Simulation summary

| formula | symmetry | case | method | remark | result |
|---|---|---|---|---|---|
| W3Mo5 | Im-3m, #229 | neutral Mo vacancy (VMo) (next to 2 Mo and 6 W), 32-atom supercell | r2SCAN meta-GGA | - | mean outward shift of the defect site's first shell of neighbours -0.018 Å; largest shift of a host atom 0.028 Å |
| (100) Cs2HfCl4Br2 surface | C2/m, #12 | t_film = 12.7 Å | r2SCAN+SOC | - | calculated smallest direct gap 4.158 eV |
| MgCd2ZnTe4 | R3m, #160 | P substituting for Te (PTe) (next to 1 Cd and 3 Zn), 1/16 substitution | HSE06 hybrid DFT | doubtful: it includes the strain energy of another functional's geometry | substitution energy 2.13 eV |
| rhombohedral CrCl3 | - | free-standing 2D crystal, 1-layer slab | HSE06 hybrid DFT | - | largest spin moment on one atom 3.005 μB |
| (11-20) PdAu2 surface | R-3m, #166 | t_film = 7.1 Å | r2SCAN meta-GGA | - | mean distance to the nearest neighbour 2.745 Å; distance between the film's outermost nuclei 5.666 Å; shortest distance between two atoms 2.670 Å |
| Ba3LaFe2O9 | P-3m1 | neutral Ba vacancy (12-fold site), 30-atom cell | HSE06 hybrid DFT | - | density of states within about 0.4 eV of the Fermi level 0.123 states/eV per atom; spin polarisation near the Fermi level 37.27 %; net spin moment of the cell 13.07 μB; largest spin moment on one atom 3.100 μB |
| Ca2Sb2O2Se3 | C2/m | - | SCAN | - | mean electron effective mass 0.31 m_e |
| (100) CaAgCuSi2 surface | I-4m2, #119 | t_film = 4.1 Å | r2SCAN meta-GGA | - | calculated band gap 0.00 eV |
| Pb7Se6Te | R-3m | neutral Se-on-Pb antisite (site 3 of 4), 42-atom cell, from the pure elements | PET-OMat-S (machine-learned potential) | - | formation energy 2.32 eV |
| (001) Sc6Ru5Ge surface | Immm, #71 | t_film = 13.5 Å | DFT (PBEsol) | - | surface energy 2.21 J/m2 |
| Y3Ru3Ga8 | C2/m | neutral Ga interstitial, 28-atom cell | r2SCAN meta-GGA | - | largest shift of a host atom 0.545 Å |
| SeO2 | Pmc2_1, #26 | Pb substituting for Se (PbSe) (site 2 of 2), with 6.25% lead | HSE06 hybrid DFT | doubtful | calculated widest gap near the Fermi level 1.967 eV |
| PdPt3Si4 | Pm | - | DFT (PBEsol) | - | bulk modulus 190 GPa |
| Ta3W2Mo3 | Immm, #71 | - | r2SCAN+SOC | doubtful: it includes the strain energy of another functional's geometry | formation energy -0.18 eV/atom |
| Co5NiCu4 | P3m1, #156 | Ir substituting for Co (IrCo) (site 1 of 5), with 20% iridium | DFT-LDA | - | density of states within about 0.4 eV of the Fermi level 0.973 states/eV per atom; spin polarisation near the Fermi level -44.04 %; net spin moment of the cell 6.727 μB; largest spin moment on one atom 1.601 μB |
| Nb2MoZn | P4/mmm, #123 | - | PET-OMat-S (machine-learned potential) | - | bulk modulus 163 GPa |